Calculated properties

Mo1 S1 Se1 [#12]
functional: r²SCAN+D3(BJ)
atomic volume: 19.2 Å³ per atom

spinel CdFe2O4 [Fd-3m]
functional: PBE
remark: not the ground state
magnetization M: 1.36 μ_B/atom

Mo1 Si4 V2 Zr1 [#25]
functional: r2SCAN
theoretical density: 5.647 g/cm3
average nearest-neighbour interatomic distance: 2.557 Å
a-axis length: 3.202 Å
cell length b: 7.826 Å
c: 4.711 Å
mean bond length between the Mo site and its 12 nearest neighbours: 2.763 Å

Pt2GeSi [P21/m], +0.5% biaxial strain in the (010) plane
functional: PBE
distance from platinum to the furthest atom in its first coordination sphere: 3.176 Å
relative change in the (010) interplanar spacing: -0.565 %

Au1 In1 O2 [#166]
functional: PBEsol+D3(BJ)
density of states within about 0.2 eV of the Fermi energy: 0.168 states/eV per atom
mean Fermi speed: 1.885 10⁵ m/s

Hg1 Pb1 S8 Zn6 [#156], cell parameters taken from CdHgZn6S8
functional: PBEsol
average nearest-neighbour interatomic distance: 2.348 Å
mean bond length between the Pb site and its 4 nearest neighbours: 2.735 Å

Co2 In1 Sb1 [#4]
functional: LDA
computed band-gap energy: 0.00 eV

Ba3 O8 Sr1 Zr2 [#38], uniaxial strain ∥ [001]: +3%
functional: SevenNet-l3i5 (machine-learned potential)
energy relative to the unstrained structure: 6.861 meV per atom
uniaxial stress (tension positive): 4.074 GPa